DFT results

Calculations on a (110)-oriented Ta$_3$Pt$_4$ surface (space group No. 139) (t$_{film}$ = 9.5 Å) with HSE06 yield a density of states within about 0.2 eV of the Fermi level of 0.408 states/eV per atom. Calculations on a sheet of HfVS$_2$Se$_2$ with PBEsol yield a lattice constant a of 3.453 Å, a lattice constant b of 5.995 Å and a height between the outermost atoms of 3.091 Å. With r2SCAN, we obtain for a (010)-oriented SrCa$_3$Zn surface (space group No. 8) (t$_{film}$ = 4.1 Å) (remark: doubtful) a density of states within about 0.2 eV of the Fermi level of 1.016 states/eV per atom. Calculations on a neutral vacancy on the I sublattice (next to 1 Ge) in Cs$_2$GeI$_4$ (space group No. 139) (relative to the pure elements, supercell of 35 atoms) with r2SCAN+rVV10 (remark: doubtful: it includes the strain energy of another functional's geometry) yield a defect formation energy of 2.60 eV. Calculations on a sheet of ordered Hf$_{0.25}$Zr$_{0.75}$Se$_2$ (space group No. 166) (1 layer thick) with HSE06+D3 yield an ionization energy of 6.17 eV. Calculations on a (110)-oriented MgSc$_2$Fe surface (space group No. 123) (t$_{film}$ = 6.6 Å) with HSE06 yield a density of states within about 0.2 eV of the Fermi level of 0.717 states/eV per atom. Calculations on a neutral vacancy on the Al sublattice (site 3 of 3) in ordered Al$_{0.75}$Ga$_{0.25}$N (space group No. 156) (relative to the pure elements, supercell of 32 atoms) with PET-OMat-S (machine-learned potential) yield a defect formation energy of 8.92 eV. With r2SCAN, we obtain for PtNiAl$_2$ (space group No. 119) a density of states within about 0.4 eV of the Fermi level of 0.253 states/eV per atom. With r2SCAN, we obtain for a Sb-for-S substitution in Ag$_2$Al$_2$STe$_3$ (space group No. 5) (1 of 6 replaced) a lattice constant a of 13.14 Å, a lattice constant b of 6.319 Å, a lattice constant c of 6.178 Å, a mean distance from the doped site to its 4 nearest neighbours of 2.674 Å and a change in volume per atom of 1.434 %. With PBEsol, we obtain for CsRbNa$_2$Zn$_2$S$_4$ (space group No. 5) a mean electron mass of 0.26 m_e. Calculations on a neutral Te-on-Sb antisite in Bi$_2$Sb$_2$Te$_3$ (space group No. 166) (relative to the pure elements, supercell of 28 atoms) with rev-vdW-DF2 yield a defect formation energy of 0.71 eV. Calculations on LiBS$_2$ (space group No. 122) with rMS-RPBEl yield a computed band gap of 2.97 eV. With PBEsol, we obtain for a (0001)-oriented Pd$_2$Cu$_7$ surface (space group No. 162) (t$_{film}$ = 12.5 Å) a density of states within about 0.2 eV of the Fermi level of 0.356 states/eV per atom. With BEEF-vdW, we obtain for the (110) surface of Fe6PtPdNi2 (space group P4mm) (7.5 Å film) a work function of 4.79 eV. With HISS, we obtain for a (100)-oriented Co$_2$Ge surface (space group No. 62) (t$_{film}$ = 9.9 Å) a density of states within about 0.2 eV of the Fermi level of 0.154 states/eV per atom, a spin polarisation near the Fermi level of 49.42 % and a largest spin moment on one atom of 1.907 μB. With N12, we obtain for the (110) surface of TaRuAu (space group I4mm) (7.0 Å film) a surface energy of 2.05 J/m2. With PBEsol, we obtain for a Ga-for-Si substitution in Zr$_5$Sn$_3$Si (space group No. 193) (1 of 4 replaced) a substitution energy of 0.53 eV. With v2-sregTM, we obtain for a (001)-oriented Au$_2$Ag$_3$ surface (space group No. 71) (t$_{film}$ = 7.2 Å) a computed band gap of 0.00 eV. With HSE06, we obtain for Cs2KLi3Se3O12 (space group Imm2) a mean electron mass of 0.58 m_e. Calculations on a (001) film of TiNiCu$_2$ (~10 Å thick ({001} of the parent tetragonal lattice), outermost Cu replaced by Al) with r2SCAN yield a density of states within about 0.2 eV of the Fermi level of 0.432 states/eV per atom. With r2SCAN+rVV10, we obtain for Si8Ge5Sn3 (space group P3m1) a computed gap between filled and empty levels of 0.000 eV. Calculations on a (010)-oriented AuNi$_3$Sn$_3$ surface (space group No. 8) (t$_{film}$ = 6.0 Å) with HSE06 yield a computed band gap of 0.00 eV. Calculations on Sc$_3$Ru$_2$Cu (space group No. 123) with PET-OMat-S (machine-learned potential) yield an energy of formation of -0.49 eV/atom. Calculations on a Ti-for-W substitution in chi-WCo$_3$ (1 of 6 replaced) with r2SCAN yield a substitution energy of -1.19 eV. Calculations on Ge4TeSe3 (space group R-3m) with HSE06 (remark: doubtful: the gap is so narrow that the bands may be inverted) yield a mean electron mass of 0.24 m_e. With TM, we obtain for a neutral vacancy on the Ni sublattice in Rh$_2$NiInC (space group No. 123) (30 atoms per supercell) a density of states within about 0.4 eV of the Fermi level of 0.496 states/eV per atom. Calculations on VS$_2$N$_3$Cl$_2$ (space group No. 2) with PET-OMat-S+D3(BJ) (machine-learned potential) yield a volume of 18.3 Å³/atom. Calculations on In$_4$SiCS$_2$ (space group No. 121) with HSE06 yield an energy of formation of -0.04 eV/atom. With PBEsol, we obtain for a (010)-oriented RhZn$_2$Ga surface (space group No. 11) (t$_{film}$ = 8.3 Å) a density of states within about 0.2 eV of the Fermi level of 0.476 states/eV per atom. Calculations on the (10-10) surface of ScPd4Ga2Al (space group R-3m) (6.3 Å film) with SOGGA yield a density of states within about 0.2 eV of the Fermi level of 0.544 states/eV per atom. With r2SCAN+D3(BJ), we obtain for a Hg-for-Ag substitution (8-fold site) in Ag$_2$CuAsO$_4$ (space group No. 1) (1 of 10 replaced) a computed widest gap near the Fermi level of 0.220 eV and a computed gap between filled and empty levels of 0.217 eV. Calculations on BaSb2Ga2O7 (space group R32) with HSE06 yield a density of 4.798 g/cm³, a mean distance to the nearest neighbour of 1.931 Å, a lattice constant a of 5.527 Å, a lattice constant c of 24.82 Å and a mean distance from Ga to its 4 nearest neighbours of 1.836 Å.